Calculations on Ir(Pt) (next to 1 Al, 7 Ni and 4 Pt) in AlNi5Pt6 (#12) (Ir doping level: 16.7%) with LDA yield a mean density of states in a window of roughly ±0.4 eV centred on EF of 1.493 states/eV per atom, a spin polarisation in the vicinity of the Fermi level of -8.60 %, a net spin magnetisation per cell of 1.391 μB and a highest spin magnetic moment among all atomic sites of 0.316 μB. With r²SCAN, we obtain for Hf(Zr) in NiPdSnZr (#216) (sublattice concentration 1/8) a mean density of states in a window of roughly ±0.4 eV centred on EF of 0.474 states/eV per atom. With optB86b-vdW, we obtain for Pd(Pt) (next to 10 Pt and 2 Ru) in Pt8Ru (#139) (sublattice concentration 1/24) a mean density of states in a window of roughly ±0.4 eV centred on EF of 1.537 states/eV per atom. Calculations on Mo substituting for Hf in HfTe (P4/nmm) (1 in 16) with HSE06+D3(BJ) (remark: doubtful: it relaxed to a cell whose proportions differ from the given one's by over 8%) yield a mean density of states in a window of roughly ±0.4 eV centred on EF of 0.424 states/eV per atom. Calculations on neutral V(Cu) (next to 6 Cu and 6 Zn) in Cu7NiZn4 (#2) (24 atoms per supercell) with PBEsol yield a mean density of states in a window of roughly ±0.4 eV centred on EF of 0.344 states/eV per atom. With PBEsol, we obtain for substitutional vanadium on the Ta site (8-fold site) in NbTa2W4 (#8) (sublattice concentration 1/8) a mean density of states in a window of roughly ±0.4 eV centred on EF of 0.658 states/eV per atom. With r²SCAN, we obtain for Ti(Zr) in Heusler InNi2Zr (#225) (sublattice concentration 1/8) a mean density of states in a window of roughly ±0.4 eV centred on EF of 0.706 states/eV per atom. With PBEsol, we obtain for a neutral Ag-on-Te antisite in Pd4Ag3Te (I4/mmm) (32-atom cell) a mean density of states in a window of roughly ±0.4 eV centred on EF of 0.382 states/eV per atom. With r²SCAN, we obtain for Pb(In) in Au3In3Sb (#148) (sublattice concentration 1/12) a mean density of states in a window of roughly ±0.4 eV centred on EF of 0.351 states/eV per atom. Calculations on S(O) (next to 4 Ba and 2 La) in Ba3LaO4 (#2) (sublattice concentration 1/16) with WC yield a mean density of states in a window of roughly ±0.4 eV centred on EF of 0.230 states/eV per atom. Calculations on AgSn2 (#139) with HSE06 yield a mean density of states in a window of roughly ±0.4 eV centred on EF of 0.349 states/eV per atom. With PBEsol, we obtain for neutral H(i) in Mo2TaTi (#99) (32 atoms per supercell) a mean density of states in a window of roughly ±0.4 eV centred on EF of 0.935 states/eV per atom. With LDA, we obtain for Ni substituting for Zn in TaZn2Al5 (C2/m) (25% Ni) a mean density of states in a window of roughly ±0.4 eV centred on EF of 0.364 states/eV per atom. Calculations on NbIr3 (Pm-3m) with LDA yield a mean density of states in a window of roughly ±0.4 eV centred on EF of 0.448 states/eV per atom. Calculations on CoCu4Ni3 (#99) with r²SCAN yield a mean density of states in a window of roughly ±0.4 eV centred on EF of 0.648 states/eV per atom, a spin polarisation in the vicinity of the Fermi level of -53.19 % and a highest spin magnetic moment among all atomic sites of 2.006 μB. Calculations on Ta substituting for Nb (next to 12 Co and 4 Nb) in TiNb3Co8 (P3m1) (1 in 9) with r²SCAN (remark: doubtful) yield a mean density of states in a window of roughly ±0.4 eV centred on EF of 1.212 states/eV per atom, a spin polarisation in the vicinity of the Fermi level of -20.70 %, a net spin magnetisation per cell of 36.04 μB and a highest spin magnetic moment among all atomic sites of 1.775 μB. Calculations on γ-TiAl (P4/mmm) with HSE06 yield a mean density of states in a window of roughly ±0.4 eV centred on EF of 0.608 states/eV per atom. With MS-PBEl, we obtain for Ru(Co) in Heusler AlCo2Ta (sublattice concentration 1/16) a mean density of states in a window of roughly ±0.4 eV centred on EF of 0.227 states/eV per atom, a spin polarisation in the vicinity of the Fermi level of 98.15 %, a net spin magnetisation per cell of 15 μB and a highest spin magnetic moment among all atomic sites of 1.197 μB. Calculations on neutral V(Al) (5-fold site) in Al3La2Zn5 (#115) (30 atoms per supercell) with r²SCAN yield a mean density of states in a window of roughly ±0.4 eV centred on EF of 0.479 states/eV per atom. Calculations on Cd(Mg) in CMg2OSc6 (#225) (sublattice concentration 1/6) with HSE06 yield a mean density of states in a window of roughly ±0.4 eV centred on EF of 0.506 states/eV per atom. With r2SCAN+rVV10, we obtain for Ag substituting for Co (12-fold site) in Co2Al5 (P63/mmc) (1 in 8) a mean density of states in a window of roughly ±0.4 eV centred on EF of 0.277 states/eV per atom. With HISS, we obtain for neutral V(Ca) in CaCuO2 (#63) (32 atoms per supercell) a mean density of states in a window of roughly ±0.4 eV centred on EF of 0.126 states/eV per atom. With r²SCAN, we obtain for GaMgSc (#157) a mean density of states in a window of roughly ±0.4 eV centred on EF of 0.364 states/eV per atom. Calculations on Ca2MoO6Sc (#12) with r2SCAN-L yield a mean density of states in a window of roughly ±0.4 eV centred on EF of 0.293 states/eV per atom, a spin polarisation in the vicinity of the Fermi level of 87.04 % and a highest spin magnetic moment among all atomic sites of 0.829 μB.